1. ordered PbS0.75Se0.75Te0.5 (P3m1): HSEsol calculated band gap 0.00 eV
2. HfTaZn2 (P4/mmm): HSE12 calculated band gap 0.00 eV